First-principles data

According to rSCAN, a neutral Cu-on-Al antisite in cubic AlCuGe in F-43m, no. 216 (24-atom cell) has a near-Fermi-level density of states (DOS, window half-width ≈ 0.4 eV) of 0.269 states/eV per atom.
According to r²SCAN+SOC, a B atom occupying a N lattice site in trigonal CIn2NV4 in P-3m1, no. 164 (1 in 4) has a near-Fermi-level density of states (DOS, window half-width ≈ 0.4 eV) of 0.706 states/eV per atom.
At the r²SCAN+SOC level, rhombohedral Cl6CsTc in R-3m, no. 166 shows a near-Fermi-level density of states (DOS, window half-width ≈ 0.4 eV) of 0.879 states/eV per atom.
According to HISS, a Rh atom occupying a Co lattice site (site 1 of 3) in monoclinic Co4IrRu2Ti in C2/m, no. 12 (1 in 16) has a near-Fermi-level density of states (DOS, window half-width ≈ 0.4 eV) of 0.619 states/eV per atom.
At the HSE06 level, Co substituting for V in ZrVN2 in I41/amd (1 in 8) (remark: not the ground state) shows a near-Fermi-level density of states (DOS, window half-width ≈ 0.4 eV) of 0.213 states/eV per atom, a degree of spin polarisation around E_F of 21.56 %, a total magnetic moment per cell of 18.11 μB and a maximum atom-resolved spin moment of 2.154 μB.
According to r²SCAN+D3(BJ), P substituting for Te (site 2 of 3) in 1T'-TaTe2 in C2/m (1 in 18) (remark: doubtful: the cells may differ in a second way, such as a distortion that only some of them made, so their differences needn't come from the stated change) has a near-Fermi-level density of states (DOS, window half-width ≈ 0.4 eV) of 0.367 states/eV per atom.
According to r²SCAN, a Pb atom occupying a Mg lattice site (next to 8 Pt and 4 Zn) in monoclinic ordered Mg0.75Zn0.25Pt in C2/m, no. 12 (1 in 12) (remark: doubtful) has a near-Fermi-level density of states (DOS, window half-width ≈ 0.4 eV) of 0.237 states/eV per atom.
At the HSE06 level, an O atom occupying a B lattice site in tetragonal Al3B2Fe5 in P4/mbm, no. 127 (12.5% O) (remark: doubtful: the cell isn't fully relaxed) shows a near-Fermi-level density of states (DOS, window half-width ≈ 0.4 eV) of 0.253 states/eV per atom, a degree of spin polarisation around E_F of -24.84 %, a total magnetic moment per cell of 47.91 μB and a maximum atom-resolved spin moment of 3.009 μB.
At the HSE06 level, monoclinic MnS4Ti in C2/m, no. 12 shows a near-Fermi-level density of states (DOS, window half-width ≈ 0.4 eV) of 0.068 states/eV per atom, a degree of spin polarisation around E_F of 76.98 % and a maximum atom-resolved spin moment of 3.356 μB.
According to r²SCAN, tetragonal N2TaTi2V in P4mm, no. 99 has a near-Fermi-level density of states (DOS, window half-width ≈ 0.4 eV) of 0.494 states/eV per atom.
At the mBEEF level, orthorhombic S2Se2UZr in Pmn2_1, no. 31 shows a near-Fermi-level density of states (DOS, window half-width ≈ 0.4 eV) of 0.628 states/eV per atom, a degree of spin polarisation around E_F of 96.97 % and a maximum atom-resolved spin moment of 2.079 μB.
At the r²SCAN+SOC level, a Si atom occupying an Al lattice site (7-fold site) in rhombohedral Ag2Al7Mg3 in R-3m, no. 166 (1 in 28) (remark: doubtful) shows a near-Fermi-level density of states (DOS, window half-width ≈ 0.4 eV) of 0.314 states/eV per atom.